| compound | system | method | remark | shortest C_ads–Ti_surf bond distance [Å] |
|---|---|---|---|---|
| aniline adsorbed on bare TiN(111), ending in Ti | coverage 1.08 per nm², intact | rev-vdW-DF2 | may include a change of the slab's magnetic state | 2.06 |